Computed values

formula  case  functional  remark  result
low-density amorphous InGaZnO4 (5.24 g/cm³)  Zn atom (bonded to 4 O; 3.97 Å from the defect) at an O vacancy (charge 0; the missing O was bonded to 2 Ga and 1 Zn; nearest metals Ga at 1.5 Å, Ga at 1.6 Å, Zn at 1.9 Å, Zn at 3.1 Å and Ga at 3.7 Å)  LAK on r2SCAN geometries  such values missed their lab check; a learned potential made the glass  quadrupole coupling C_Q of ⁶⁷Zn 16.0 MHz
Ni_3 adsorbed on the (2×2) O(hcp)/Ru(0001) surface at 0.25 ML O coverage  lowest-energy geometry found, no chemical reaction with the support  r2SCAN+rVV10  this method missed its lab check; rests on an intact structure that is metastable against reacting with the surface; the slab's magnetism may be an artefact  binding energy per atom against isolated adatoms (positive if bound) 0.57 eV; energy to detach one atom as an isolated adatom 1.16 eV; energy per atom relative to the bulk metal 0.81 eV; binding energy per atom against free atoms (positive if bound) 4.03 eV
amorphous SiO2 surface bearing 4.1 OH groups per nm²  reaction O-H* + MoO2Cl2 → O-MoO2Cl* + HCl at a full inhibitor layer of methanesulfonic acid (bound by MeSO3H + OH* → CH3SO3* + H2O; 3.4 per nm²), 1.45 nm² supercell, gas pressure 10 Pa  transition-state theory on optB88-vdW//r2SCAN+rVV10  not checked against measurements; one patch of a glass that a learned potential made; the slab has a lower form; with estimated vibrations  log10 of the rate constant of the reaction from the adsorbed state in s⁻¹ (400 °C) -2.8
amorphous In-Ga-Zn-O (In:Ga:Zn = 1:1:4)  O atom (bonded to 1 In and 2 Zn; 2.93 Å from the defect) at an O vacancy holding two H (charge 0; as two H on metals; the missing O was bonded to 1 Ga and 2 Zn; nearest metals Zn at 1.8 Å, Zn at 1.9 Å, Ga at 2.4 Å, Zn at 3.3 Å and Ga at 3.3 Å)  LAK on r2SCAN geometries  such values missed their lab check; a learned potential made the glass  quadrupole coupling C_Q of ¹⁷O 3.89 MHz
I-Si(100) surface (2×1, 1 I on each dimer atom)  etch step (*Si)2(*SiI)SiI + I2(g) → (*Si)(*SiI)SiI2 + *SiI (I2 breaking the Si-Si back bond), 1.18 nm² surface cell  r2SCAN+rVV10  not checked against measurements; a ligand bridges two atoms, which the equation doesn't show; includes the strain of a crowded layer  reaction energy (from the separated reactants to the product) 2.63 eV
wurtzite AlN with 25% In on the cation sublattice, the In atoms filling neighboring basal planes in turn  Al36In12N48 cell relaxed to zero stress, spatially uniform P reversal passing through the layered hexagonal configuration  r2SCAN+rVV10  -  volume per cation site (at the transition state) 22.42 Å³; c/a ratio (at the transition state) 1.274; computed band gap (at the transition state) 2.7 eV
gaseous MnS  name: manganese monosulfide  ωB97M-V//ωB97X-D3(BJ)  -  ground-state spin multiplicity 6
the reaction CH2CHCH2* → CH2CCH2* + H* on Mo(321)  -  harmonic transition-state theory on optB88-vdW//rev-vdW-DF2  the same calculation in rev-vdW-DF2 missed its lab check on barriers  log10 of the forward rate constant in s⁻¹ (200 °C) 3.7; log10 of the forward rate constant in s⁻¹ (300 °C) 5.3; log10 of the forward rate constant in s⁻¹ (400 °C) 6.4; log10 of the backward rate constant in s⁻¹ (300 °C, per site at unit coverages) 4.3
isolated slab with 5 metal-atom layers built from bulk P42/nmc Hf0.5Zr0.5O2 in the (101) orientation  indexing cell: 3.6 × 3.6 × 5.2 Å, cation order: alternating Hf/Zr planes, biaxial strain: -3%, adsorbates: none  r2SCAN+rVV10  the same calculation in HSE06 missed its lab check; the k-mesh can miss a band edge  ionisation energy (from the bulk band edge, polarization's positive face) 7.42 eV; ionisation energy (from the bulk band edge, polarization's negative face) 7.98 eV
amorphous Al2O3 surface bearing 7.2 OH groups per nm²  reaction MoCl5 → MoCl4* + Cl* at a full inhibitor layer of 1-octanethiol (bound by OctSH + OH* → C8H17S* + H2O; 4.5 per nm²), less one molecule per cell,, 1.11 nm² supercell, gas pressure 10 Pa  transition-state theory on r2SCAN+rVV10  not checked against measurements; from a constrained structure, not a true saddle; one patch of a glass that a learned potential made; the slab has a lower form; with estimated vibrations  log10 of the prefactor of the reaction from the adsorbed state in s⁻¹ (400 °C) 13.2; log10 of the rate constant of the reaction from the adsorbed state in s⁻¹ (400 °C) 2.8
amorphous HfO2 surface bearing 6.7 OH groups per nm²  bis(cyclopentadienyl)dimethylhafnium adsorbed on a full inhibitor layer of trimethoxy(propyl)silane (bound by Si(nPr)(OMe)3 + H* → SiC5H13O2* + CH4O; 2.5 per nm²), less one molecule per cell,, 1.19 nm² supercell  HSE06-D3(BJ)//r2SCAN+rVV10  not checked against measurements; one patch of a glass that a learned potential made  molecular adsorption energy (negative if bound) -1.15 eV
amorphous oxide of In and Ga in the atomic ratio 1:1  O atom (bonded to 1 In and 2 Ga; 3.51 Å from the defect) at an O vacancy (charge 0; the missing O was bonded to 2 In and 1 Ga; nearest metals Ga at 1.7 Å, In at 1.9 Å, In at 2.0 Å, Ga at 3.7 Å and In at 3.7 Å)  r2SCAN meta-GGA  not checked against measurements; a learned potential made the glass; the structure isn't a minimum in HSE06; with the core hole its sign may differ  initial-state O 1s binding-energy shift (relative to its element's mean in the defect-free film) 0.00 eV; initial-state O 1s binding-energy shift (relative to the same atom without the defect) -0.01 eV
isolated neutral Ti–La atom pair  lowest-lying state found, unrestricted orbitals  scalar-relativistic CCSD(T)  less sure, as one determinant describes the pair poorly; unlike r2SCAN's  net number of unpaired spins (2.2 Å apart) 1